Computed values

mTASK predicts that N3NbZr2 (space group P-3m1) has a computed E_gap of 0.00 eV.
RS-DDH predicts that SrAlInSnO6 (space group R3) (+2% biaxial strain in the (11-20) plane, other dimensions held) has a computed E_gap of 5.49 eV.